[DFT-PBE] tetragonal Al2CoCu (space group P4/mmm) (remark: doubtful: it includes the strain energy of another functional's geometry): enthalpy of formation = -0.41 eV per atom
[r2SCAN+D3(BJ)] chalcopyrite magnesium silicon arsenide (space group I-42d) (remark: doubtful: it includes the strain energy of another functional's geometry): enthalpy of formation = -0.41 eV per atom
[DFT-PBE] trigonal CdZn2Te3 (space group P3m1): enthalpy of formation = -0.45 eV per atom
[PET-OMat-S (machine-learned potential)] monoclinic InGaAl2Se5S (space group Pm): enthalpy of formation = -0.67 eV per atom
[DFT-PBE] cubic Pd2LiBi (space group Fm-3m) (remark: doubtful: it includes the strain energy of another functional's geometry): enthalpy of formation = -0.40 eV per atom
[PW91] rhombohedral Cs2ZnS2O6 (space group R-3m): enthalpy of formation = -1.58 eV per atom
[PET-OMAD-S (machine-learned potential)] monoclinic YAl3N4 (space group Cm): enthalpy of formation = -1.34 eV per atom
[DFT-PBE] tetragonal ordered Zr0.5Ti0.5O2 (space group I41/a): enthalpy of formation = -3.21 eV per atom; vs experiment: ZrTiO4 (Pbcn): formation enthalpy = -2024.1 kJ/mol, or -3.4964 eV/atom (298 K)